Computed values

amorphous multicomponent oxide with In, Ga and Zn cations in a mole ratio of 3:1:2, O atom (bonded to 2 In and 2 Zn at 1.94 to 2.18 Å), defect-free, quenched sample 1; r2SCAN meta-GGA (remark: such values missed their lab check; a learned potential made the glass); nuclear quadrupole coupling constant C_Q of ¹⁷O 2.13 MHz; η (EFG) 0.77
SiCl$_4$ adsorbed on AlN(0001) with NH$_2$ on 3/4 of the top Al atoms and NH$_3$ on the remaining 1/4, coverage 1.00 per nm², reacted: split into SiNH2Cl3 (with NH2 from the surface, unbound) and Cl (on Al), 1 Si-Cl bond opened; rev-vdW-DF2//r2SCAN+rVV10 (remark: not checked against measurements; the slab has an unscreened polarization field; other products may be lower); reactive adsorption energy from the gas (negative if exothermic) -1.27 eV
an isolated pair of neutral As and Os atoms, lowest electronic state found, classical scattering by the repulsive part of the potential, by centre-of-mass energy; scalar-relativistic MP2 (remark: not checked against measurements); momentum-transport cross section for collisions at 100 eV 4.68 Å²; momentum-transport cross section for collisions at 300 eV 3.06 Å²; momentum-transport cross section for collisions at 1000 eV 1.73 Å²
amorphous Si$_2$N$_2$O with 1.7 × 10¹⁴ NH$_2$/cm², 3.4 × 10¹⁴ OH/cm² and 3.4 × 10¹⁴ NH/cm², etch step (*NH)(*O)SiF2 + H2O(g) → (*NH)SiF2(OH) + *OH (H2O breaking the Si-O back bond; once the site has reacted with 1 HF), at the Si that starts bonded to F at 1.58, F at 1.60, O at 1.62 and N at 1.68 Å, whose 1.62 Å bond breaks, 1.18 nm² cell; transition-state theory on HSE06-D3(BJ)//r2SCAN+rVV10 (remark: r2SCAN+rVV10 missed its lab check on barriers; a higher saddle may lie on the way; its edge-sharing tetrahedra may be unusually reactive; one patch of a glass that a learned potential made; one site of one small amorphous model; the surface is metastable, as it has a lower form); log10 reaction rate (s⁻¹ per free site, from gas, 1 Torr, 25 °C) -18.4; log10 reaction rate (s⁻¹ per free site, from gas, 1 Torr, 250 °C) -9.8; log10 reaction rate (s⁻¹ per free site, from gas, 1 Torr, 600 °C) -5.2; log10 k (k in s⁻¹, reaction from the adsorbed state, 25 °C) -14.9; log10 k (k in s⁻¹, reaction from the adsorbed state, 250 °C) -3.4; log10 k (k in s⁻¹, reaction from the adsorbed state, 600 °C) 2.7
silicon in place of an titanium atom in amorphous TiN, mean over sites; r2SCAN meta-GGA (remark: not checked against measurements; a learned potential made the glass); substitution energy with bulk Si and bulk Ti as reference states 2.67 eV
amorphous multicomponent oxide with In, Ga and Zn cations in a mole ratio of 2:2:1, O atom (bonded to 3 In and 1 Ga at 1.87 to 2.55 Å), defect-free, quenched sample 3; r2SCAN with semicore states (remark: such values missed their lab check; a learned potential made the glass); nuclear quadrupole coupling constant C_Q of ¹⁷O 3.99 MHz
SiF* + H* → HF* + Si* on the mixed cobalt–silicon-terminated (100) surface of CoSi; r2SCAN+rVV10//rev-vdW-DF2 (remark: not checked against measurements; the slab's lower magnetic state isn't used); ΔE of reaction with adsorbates at infinite separation 1.31 eV
adsorbed Cl atom on Si(100)-2×1 with each dimer capped by one NH$_2$ and one H and all NH$_2$ groups along one side of the row, coverage 0.85 per nm²; r2SCAN+rVV10 (remark: a self-trapped state could be lower; the gap nearly closes, so it's sensitive to the cell and method; a bond of the surface opens); ΔE$_{vac}$ on adsorption 0.05 eV; unsigned net spin moment of the adsorbate by Hirshfeld population analysis 0.03 Bohr magnetons
CHCHCHCH(CH)O(ads) → CHCHCHCH(C)O(ads) + H(ads) on the Mo(111) surface; harmonic transition-state theory on optB88-vdW//rev-vdW-DF2 (remark: the same calculation in rev-vdW-DF2 missed its lab check on barriers); 200 °C forward rate constant, log10(k/s⁻¹) 11.2; 300 °C forward rate constant, log10(k/s⁻¹) 11.5; 400 °C forward rate constant, log10(k/s⁻¹) 11.8; log10(k$_{rev}$/s⁻¹) at 300 °C, per site at unit coverages 4.8
wurtzite GaN alloyed with Nd at 4.17% of the cation sites, stress-free, one quasi-random Ga46Nd2N48 cell; r2SCAN+rVV10; (Z*$_{11}$ + Z*$_{22}$)/2 of Ga, mean, with axis 3 along c 2.65 e; mean c-axis Born effective charge of Ga 2.78 e; (Z*$_{11}$ + Z*$_{22}$)/2 of Nd, mean, with axis 3 along c 3.45 e; mean c-axis Born effective charge of Nd 3.67 e; (Z*$_{11}$ + Z*$_{22}$)/2 of N, mean, with axis 3 along c -2.68 e; mean c-axis Born effective charge of N -2.82 e
the gas-phase reaction TeH(NEt2) → Te + HNEt2; transition-state theory on PBE0-D3(BJ) (remark: not checked against measurements; the products need a change of spin); log10 of the high-pressure-limit unimolecular rate constant k∞ in s⁻¹ at 200 °C -1.2; log10 of the high-pressure-limit unimolecular rate constant k∞ in s⁻¹ at 300 °C 1.3; log10 of the high-pressure-limit unimolecular rate constant k∞ in s⁻¹ at 400 °C 3.0
conversion of SiF$_3$(CH$_3$) and HF to CH$_4$ and SiF$_4$ in an aqueous medium, undissociated molecules at 1 mol/L in pure water, no explicit solvent; ωB97M-V/SMD//B3LYP-D4 (remark: checked against only a few measurements; the continuum hydrates HF too weakly); Gibbs free energy of reaction at 25 °C -93.1 kJ mol⁻¹; electronic energy change of the reaction -92.0 kJ mol⁻¹
Rh$_2$Si(111) surface (space group #62), outer planes as cut: Rh/Rh/Si/Si at depths of 0.0/0.2/0.8/1.0 Å, axes: 5.5 × 3.9 × 7.4 Å; RPBE//rev-vdW-DF2 (remark: not checked against measurements); surface energy (at mid-range chemical potentials) 1.8 J m⁻²
one Sc atom on free-standing monolayer h-BN with a four-atom hole (one N and its three neighbours); rev-vdW-DF2 on r2SCAN+rVV10 geometries (remark: the same calculation in r2SCAN+rVV10 missed its lab check); binding strength at the deepest site, measured from the isolated atom (positive if bound) 10.97 eV; transition-state energy relative to the isolated atom, for passage through the sheet -10.95 eV; energy of the most strongly bound site measured from the adatom state on the pristine sheet -10.44 eV; saddle-point energy for permeation through the sheet, relative to an adatom on the pristine sheet -10.42 eV
reaction MoH2Cp2(g) + 2/3 Si3H8(g) → MoSi2(s) + CpH(g) + 5/2 C2H2(g) + 19/6 H2(g); CCSD(T) with measured sublimation enthalpies and rev-vdW-DF2's formation energy of the solid; reaction enthalpy at 298 K 2.34 eV
am-InGaZnO$_4$, O atom (neighbours Ga at 1.91 Å (which has 3 O), Zn at 2.02 Å (4 O), Zn at 2.07 Å (4 O), Zn at 2.08 Å (4 O); 2.74 Å from the defect) at an O vacancy (charge 0; the missing O was bonded to 2 Ga and 1 Zn; nearest metals Ga at 1.4 Å, Ga at 1.5 Å, Zn at 2.8 Å, In at 2.9 Å and In at 3.4 Å), 1 eV broadening, energy scale calibrated to ZnO's measured peak; LAK with a full core hole on r2SCAN geometries (remark: not checked against measurements; a learned potential made the glass; includes a lasting rearrangement of the glass); cross section at the 1st of 3 maxima in the O K-edge NEXAFS spectrum 0.97 Mb; O K-edge absorption cross section at the 2nd of 3 peaks 1.11 Mb; maximum cross-section of the 3rd of 3 peaks in the O K-edge absorption spectrum 0.38 Mb
an isolated pair of neutral Mg and Lu atoms, lowest electronic state found, the interaction energy over the bare nuclei's repulsion; scalar-relativistic r2SCAN (remark: not checked against measurements); Coulomb screening function at an internuclear distance of 1.2 Å 0.00470; Coulomb screening function at an internuclear distance of 1.3 Å 0.00349; Coulomb screening function at an internuclear distance of 1.4 Å 0.00261; Coulomb screening function at an internuclear distance of 1.5 Å 0.00197; Coulomb screening function at an internuclear distance of 1.6 Å 0.00151; Coulomb screening function at an internuclear distance of 1.8 Å 0.000920
hydroxylated wurtzite ZnO(0001) surface with 5.6 OH per nm² in bridge sites, surface Zn atom (bonded to 3 O, and to O of the adsorbate; 1.3 Å below the adsorbate-free surface's top heavy atom; Zn-O 1.96 to 2.00 Å, Zn-adsorbate O 1.93 Å) beside intact adsorbed acetic acid, coverage 0.92 per nm²; HSE06 ΔSCF on r2SCAN+rVV10 geometries (remark: the slab has an unscreened polarization field; the slab's own field lowers the top's lines by roughly 0.2 eV against the substrate's; its calibration, in a metal, may not carry over; at best metastable, as a reacted form is lower; a bond of the surface opens); Zn 2p3/2 binding energy (referenced to the vacuum level of the adsorbate-free surface, calibrated to one measured line) 1023.90 eV
amorphous In-Ga-Zn oxide (In:Ga:Zn = 1:3:2), O atom (bonded to 1 In, 1 Ga and 1 Zn at 1.82 to 2.03 Å), defect-free, quenched sample 1; r2SCAN meta-GGA (remark: such values missed their lab check; a learned potential made the glass); nuclear quadrupole coupling constant C_Q of ¹⁷O 5.43 MHz; η (EFG) 0.16
gaseous SiMe3F, name: fluorotrimethylsilane; CCSD(T)//ωB97X-D3(BJ) (remark: not checked against measurements); IP_vert 11.03 eV; first adiabatic ionization energy 9.92 eV
interstitial H in amorphous In-Ga oxide (In:Ga = 1:2), mean over samples, Fermi level at the conduction band minimum, against ½H2; HISS (remark: a learned potential made the glass; the activation energy is too high, to judge by measurements); ΔE$_f$(min) + ΔE$_m$(long-range) for charge state +1 0.94 eV
SnCl(NH$_2$)$_2$⁺ formation from gas-phase SnCl$_2$(NH$_2$)$_2$ (e⁻ + SnCl$_2$(NH$_2$)$_2$ → SnCl(NH$_2$)$_2$⁺ + Cl + 2e⁻); ωB97M-V//ωB97X-D3(BJ) (remark: not checked against measurements); E$_{th}$ (thermochemical, 0 K) 11.07 eV
wurtzite GaN with 4.17% Zn and 2.08% Nb on the cation sublattice, stress-free, one quasi-random Ga45Zn2NbN48 cell; r2SCAN meta-GGA (remark: not checked against measurements); square of the thickness-mode electromechanical coupling factor k$_t$ 1.5 %
Ti (titanium) (space group #194), coherent twin boundary with (10-11) as the twin plane; r2SCAN meta-GGA (remark: not checked against measurements); fault energy per unit area 133 mJ/m²
gas-phase dissociative electron attachment e⁻ + Si(iPr)F3 → SiF3 + iPr⁻; r2SCAN-D4//ωB97X-D3(BJ) (remark: not checked against measurements); E$_{th}$ (thermochemical, 0 K) 4.06 eV
Cu2O(100) with 5.6 bridging OH per nm² (a model of copper's native oxide), reaction C2H5O* + H2 → EtOH + H* at a full inhibitor layer of ethanol (bound by EtOH + OH* → C2H5O* + H2O; 5.6 per nm²), 1.43 nm² cell; r2SCAN+rVV10; interatomic distance across the newly formed H–Cu bond in the relaxed product 1.57 Å
gas-phase Cl-loss channel [ZrH$_2$Cl]⁺ → [ZrH$_2$]⁺ + Cl; ωB97M-V//ωB97X-D3(BJ) (remark: not checked against measurements); dissociation energy D_0 4.73 eV
amorphous SiO$_2$ with 4.1×10¹⁴ OH/cm², reaction O-Si(nPr)Cl2* + H2O → O-Si(nPr)Cl(OH)* + HCl (co-reactant's ligand exchange; following O-H* + Si(nPr)Cl3 → O-Si(nPr)Cl2* + HCl; the grafted Si is bonded to one O of the surface), 1.45 nm² cell; ωB97M-V//r2SCAN+rVV10 (remark: not checked against measurements; one patch of a glass that a learned potential made); adsorption energy of the reactant before it reacts (negative values mean binding) -0.53 eV; E$_{rxn}$ (separated products vs. separated reactants) -0.17 eV; energy of the adsorbed products relative to the separated reactants, before desorption -0.35 eV; ΔE$_{des}$ of the gaseous product 0.19 eV
Ge–S bond oxidation in GeH$_2$(OH)-SGeH$_3$ (GeS$_2$ cluster model) by aqueous Br$_2$, 3 further explicit waters, etchant at 1 mol/L, multistep oxidation; PBE0-D3(BJ)/SMD//B3LYP-D4 (remark: this method missed its lab check); G$_{rel}$ of the reactant complex (RC) at 25 °C, with the infinitely separated reactants set to zero 26.3 kJ mol⁻¹; relative Gibbs free energy of Int1 (bond unbroken, 25 °C, separated reactants = 0) -5.5 kJ mol⁻¹; relative Gibbs energy ΔG of INT2 (bond cleaved, incoming group bound to the central atom, 25 °C, separated reactants as zero) -31.6 kJ mol⁻¹; INT3 free energy at 25 °C referenced to infinitely separated reactants (after bond scission, with a new group on the reaction center) -31.2 kJ mol⁻¹; Gibbs free energy of the product complex relative to the separated reactants at 25 °C -43.5 kJ mol⁻¹
ferroelectric orthorhombic zirconium dioxide, Zr-site Be (Be$_{Zr}$); HSE06 hybrid DFT (remark: this charge state isn't settled); shortest Be–O bond length, q = 0 1.63 Å; off-center displacement of Be (charge state 0) 0.83 Å; shortest Be–O bond length, q = -2 1.55 Å; off-center displacement of Be (charge state -2) 1.08 Å
hcp cobalt, substitutional Ga (Ga$_{Co}$); GGA-PBEsol; site-projected magnetic moment at the solute, μ$_{solute}$ -0.1 Bohr magnetons; change in total magnetic moment due to the defect -3.0 Bohr magnetons
AlSb (space group F-43m), Be on Al's site; DD-RSH-CAM (remark: this method missed its lab check); most positive stable charge state 0.00 e; lowest charge state that is stable -1 e